DFT results

We ran DFT (r2SCAN) on Ti₂Ge [Pnma] (remark: With all its spins parallel, the crystal lies 0.082 meV per spin above this order in r2SCAN, which is far less than in the model. So its spins don't follow the model, and none of these values can be relied on) and found that its Weiss constant θ is 46 K. When MnSnSbO₆ [C2/c] is calculated with r2SCAN+U shifted to the HSE06 gap, the index of refraction at 589 nm for light polarized 35° from the c-axis is 2.27, the real part of the refractive index for E ∥ b at 589 nm is 2.28 and the index of refraction at 589 nm along a principal axis tilted 34° from a is 2.32. When Tm₃Os [Pnma] is calculated with DFT (r2SCAN), the N_5d(E_F) of Tm in states/(eV·Tm atom) is 0.60 and the N_5d(E_F) of Os in states/(eV·Os atom) is 0.23. We ran r2SCAN+U on quadruple perovskite SmCu3Mn4O12 [Im-3] (remark: 4f moments left out) and found that its d(log moment)/d(log volume) is 0.76 and its incompressibility K is 218 GPa. When HoAgSn [P6₃mc] is calculated with DFT (r2SCAN), the mean net atomic charge of Ho from Bader analysis is 1.56 e, the mean net atomic charge of Ag from Bader analysis is -0.78 e and the mean net atomic charge of Sn from Bader analysis is -0.78 e. We ran DFT (r2SCAN) on InS [R3m] and found that its average atomic basin volume of indium from Bader analysis is 21.7 Å³ and its average atomic basin volume of sulfur from Bader analysis is 26.7 Å³. When BaLaCuTe₃ [P2₁/m] is calculated with r2SCAN+rVV10, the effective mass of electrons along the crystallographic b axis is 0.31 m0, the electron m* at 3° relative to the a axis is 0.40 m0 and the electron effective mass at 3° from the normal to the ab plane is 3.3 m0. When Y2CuS4 [P21/m] is calculated with DFT (r2SCAN), the formation enthalpy is -1.71 eV/atom.